Computed values

RPBE on rescaled rev-vdW-DF2 geometries gives Pt in place of one Si atom 0.3 Å below the Si-terminated C49-TiSi2(021) surface (axes a < c < b) (remark: the same calculation in rev-vdW-DF2 missed its lab check on pure metals; the real surface would probably be partly covered by its own adatoms) a substitution energy (Pt taken from solid Pt, Si returned to solid Si) of -0.63 eV and a segregation energy (from the like site 5.1 Å deep, negative if this site is favored) of -0.31 eV.